First-principles data

According to r²SCAN, Sn2Zn2CaSr (space group P3m1, trigonal) (remark: doubtful: it relaxed to a cell whose proportions differ from the given one's by over 8%; without LO-TO splitting) has a highest-frequency Γ mode without LO–TO splitting of 199 cm⁻¹. At the revTPSS level, lithium on the indium site (Li_In) in antiperovskite InSc3N (space group Pm-3m, cubic) (1 out of 8) shows a DOS near EF (about ±0.4 eV) of 0.508 states/eV per atom. According to GGA-PBEsol, the (001) face of RuV2 (space group Cmcm, orthorhombic) (6.3 Å slab) has a DOS near EF (about ±0.2 eV) of 1.224 states/eV per atom. At the MS-PBEl level, the (10-10) surface of Sc3Ru2PdIn3 (space group P-62m) (6.6 Å film) (remark: doubtful: it includes the strain energy of another functional's geometry) shows an E_surf of 1.54 J/m^2. At the GGA-PBEsol level, Cd3SeTe2 (space group P63mc) shows a calculated largest eigenvalue gap in the neighborhood of the Fermi level of 0.255 eV and a calculated occupied-unoccupied gap of 0.255 eV. According to HSE, the (10-10) face of Ni3Pd3Ge2Si (space group P-62m, hexagonal) (16.1 Å slab) has a calculated band gap Eg of 0.00 eV. According to PBEsol+DMFT, alpha′-FeCo has a largest long-lived d-shell local moment in the paramagnetic state of 2.417 μ_B and a largest instantaneous d-electron local moment of 2.681 μ_B. At the r²SCAN+D3(BJ) level, TaSn2S6 (space group C2/m) shows an average layer-to-layer distance of 5.860 Å. According to GGA-PBEsol, a neutral rhodium vacancy defect (v_Rh) in RhTa (space group P4/nmm, tetragonal) (supercell of 32 atoms) has a DOS near EF (about ±0.4 eV) of 0.831 states/eV per atom. At the N12 level, mercury on the sodium site (Hg_Na) (site 3 of 3) in InNa3Cl6 (space group R3, rhombohedral) (1 out of 9) (remark: doubtful: it includes the strain energy of another functional's geometry) shows an energy of substitution of 3.57 eV. According to HSE, the (110) face of Sn3Ir2 (space group C2/c, monoclinic) (10.3 Å slab) has a DOS near EF (about ±0.2 eV) of 0.365 states/eV per atom. According to PBEsol+SOC, germanium on the oxygen site (Ge_O) in antifluorite dilithium oxide (1 out of 16) has a total spin moment ms of the cell of 1.981 μ_B, a largest atomic spin magnetic moment of 0.662 μ_B and a maximum absolute local orbital moment of 0.248 μ_B. According to DFT-LDA, a neutral hafnium vacancy defect (v_Hf) in HfAg2RbCsSe4 (space group P2, monoclinic) (36-atom host supercell, chemical potentials taken from the elemental phases) (remark: doubtful: it includes the strain energy of another functional's geometry) has a defect formation energy of 6.73 eV. According to GGA-PBEsol, nickel on the germanium site (Ni_Ge) in thortveitite-type scandium digermanate (space group C2/m, monoclinic) (1 out of 8) has an energy of substitution of 5.25 eV. According to GGA-PBEsol, a neutral silver vacancy defect (v_Ag) (site 3 of 3) in AlAg5 (space group Cmmm, orthorhombic) (supercell of 36 atoms, under silver-rich conditions) has a defect formation energy of 0.95 eV. At the EV93 level, a neutral yttrium-on-indium antisite defect (Y_In) in In2ZnY (space group P4/mmm, tetragonal) (supercell of 32 atoms) shows a DOS near EF (about ±0.4 eV) of 0.432 states/eV per atom. According to HSE, In7GaP4As4 (space group Pmm2) has a calculated largest eigenvalue gap in the neighborhood of the Fermi level of 0.911 eV and a calculated occupied-unoccupied gap of 0.911 eV. At the HSE level, a neutral Re interstitial in PbReF6 (space group R-3) (32-atom cell) (remark: doubtful) shows a calculated largest eigenvalue gap in the neighborhood of the Fermi level of 2.201 eV, a calculated occupied-unoccupied gap of 2.201 eV, a total spin moment ms of the cell of 9 μ_B and a largest atomic spin magnetic moment of 2.695 μ_B. At the r²SCAN+D3(BJ)-ATM level, the (100) face of CuLuO3 (space group Pnma, orthorhombic) (6.1 Å slab) shows an E_vac − E_VBM of 6.31 eV. According to r²SCAN, tin on the arsenic site (Sn_As) (site 1 of 7) in Al7InAs7Sb (space group Cm, monoclinic) (1 out of 21) has a lattice parameter a of 13.64 Å, a cell length b of 4.077 Å, a c-axis lattice parameter of 14.33 Å, a mean dopant-site bond length (CN = 4) of 2.619 Å and a relative change in volume per atom of 1.198 %. According to HSE, a neutral In vacancy (12-fold site) in YbCoIn5 (space group P4/mmm) (28-atom cell) (remark: doubtful) has a DOS near EF (about ±0.4 eV) of 0.416 states/eV per atom. At the HSE level, Au2Y5Sb (space group I4/mcm, tetragonal) shows a DOS near EF (about ±0.4 eV) of 0.662 states/eV per atom. According to r²SCAN+D3(BJ), arsenic on the tellurium site (As_Te) (site 5 of 5) in Hf3STe5 (space group P3m1, trigonal) (1 out of 20) has a DOS near EF (about ±0.4 eV) of 0.196 states/eV per atom. According to SevenNet-l3i5 (machine-learned potential), the (100) face of RuNiLaGe2 (space group I-4m2, tetragonal) (6.1 Å slab) has an E_surf of 1.18 J/m^2.